Computed values

At the r2SCAN+U level, hexagonal rubidium cobalt oxide (Rb3CoO3) (P63/m) shows an effective hole mass parallel to the ab plane of 8.8 m0.